{"compound": "clean Si(001)-(2×1) surface", "system": "band of the twist of SiH2 bonded to two Si (mixed with the wag of SiH2 bonded to two Si; one mode per cell) at the reacting site after the step Si2H6(g) → Si2H5* + H* (at the two atoms of one dimer (bare Si and bare Si)), in-plane cell area of 2.4 nm²", "method": "r2SCAN+rVV10", "remark": "not checked against measurements; this method's intensities are noisy on Si and Ge, and weak ones by twofold or more; the product may have lower forms", "IIR per cell (E ⊥ surface) [km/mol]": 0.2}